Compound  Space group  System  Method  Remark  Result  measured
COTe  #160  P = 1 GPa  HSE06+D3  -  calculated direct gap Eg,dir 3.828 eV; harmonic mean of the directional hole effective masses 1.317 mₑ  -
MgZnW2O8  P2  -  HSE06@PBE  -  calculated direct gap Eg,dir 5.049 eV  -
C6H2Ga2Cl2O4  #2  under uniaxial strain of +1.6% in the [100] direction, other dimensions fixed  HSE06+D3  -  calculated direct gap Eg,dir 2.309 eV; strain energy per atom 0.348 meV per atom; uniaxial stress (tension positive) 0.550 GPa  -
sodium carbide  #71  -  evGW0@r2SCAN  -  calculated direct gap Eg,dir 6.420 eV  -
CH4N2Se  P21/c  -  SCAN0  -  calculated direct gap Eg,dir 5.755 eV  -
C8H6Se2  P21/c  -  optB88-vdW  -  calculated direct gap Eg,dir 2.398 eV  -
Ge6SnSe8  #148  -  DFT-HSE06  -  calculated direct gap Eg,dir 0.945 eV  -
ordered Cs2Se0.25S0.25Te0.5  #10  same cell size and shape as Rb8SeSTe2  DFT-PBEsol  -  calculated direct gap Eg,dir 2.018 eV  -
Pb5STe4  Imm2  -  B3LYP  -  calculated direct gap Eg,dir 1.553 eV  -
ordered Ge1.25Si1.75C  #6  -  GFN1-xTB (tight binding)  doubtful: the gap is so narrow that the bands may be crossed or inverted  calculated direct gap Eg,dir 0.292 eV  -
ordered In0.375Al0.625Sb0.875As0.125  #160  -  DFT-r2SCAN  doubtful: the gap is so narrow that the bands may be crossed or inverted  calculated direct gap Eg,dir 0.128 eV  -
ordered Mg0.25Cd0.25Zn0.5Se0.5S0.5  #8  -  HISS+SOC  -  calculated direct gap Eg,dir 2.867 eV; harmonic mean of the directional hole effective masses 0.486 mₑ  -
Ca3ZrTi2O9  #164  -  DFT-r2SCAN  -  calculated direct gap Eg,dir 2.939 eV  -
C3H3BrN2O3  #11  -  HSE06+D3(BJ)  -  calculated direct gap Eg,dir 4.204 eV  -
C2H5Cl  #14  P = 1 GPa  B3PW91  -  calculated direct gap Eg,dir 7.538 eV  -
InSnO3  P-31m  -1.6% biaxial strain in the (0001) plane  HSE12  -  calculated direct gap Eg,dir 3.033 eV; median ħω of optical transitions 8.443 eV  -
ordered Cd0.25Hg0.25Zn0.5Te  #8  -  optB86b-vdW  -  calculated direct gap Eg,dir 0.275 eV  -
carbon diselenide  #167  -  vdW-DF2  -  calculated direct gap Eg,dir 2.208 eV  -
SrAg2SnS3Se  P1  -  DFT-PBEsol  -  calculated direct gap Eg,dir 0.915 eV  -
rutile magnesium fluoride  #136  ε_biax = +3% in the (110) plane, all other strains zero  DD-r2SCANH  -  calculated direct gap Eg,dir 13.22 eV  unstrained MgF2 (P42/mnm): band gap 12.0 eV
Sr2HfPbO6  #146  -  QSGW  -  calculated direct gap Eg,dir 5.451 eV  -
Hf2N2O  #12  -  MS2  -  calculated direct gap Eg,dir 2.459 eV  -
C12H10Cl2ZnN2O4  #2  -  DD-r2SCANH  -  calculated direct gap Eg,dir 5.652 eV  -
Mg2Al2Se5  P-3m1  at 3 GPa  HSE06+D3  -  calculated direct gap Eg,dir 2.443 eV; harmonic mean of the directional hole effective masses 0.636 mₑ  -
InSeF  #12  -  r2SCAN+D3(BJ)  -  calculated direct gap Eg,dir 1.760 eV  -
yttrium oxyfluoride  #166  same cell size and shape as BiOF  DD-r2SCANH  -  calculated direct gap Eg,dir 7.763 eV  -
Ca2ScAgS4  #10  -  DFT-PBEsol  -  calculated direct gap Eg,dir 0.880 eV  -
Na2PdSe2  #36  -  OFR2  -  calculated direct gap Eg,dir 1.248 eV  -
Tl2HgSnS4  #5  same cell size and shape as Cs2HgSnS4  rSCAN  -  calculated direct gap Eg,dir 2.099 eV  -
ordered InTe0.5Se0.5  #187  -  HSEsol  -  calculated direct gap Eg,dir 0.591 eV  -
C4H12F4O2Se2Sn2  P-1  at 8 GPa  rVV10  -  calculated direct gap Eg,dir 3.308 eV  -
KLaCl4  #123  -  WC  -  calculated direct gap Eg,dir 3.397 eV  -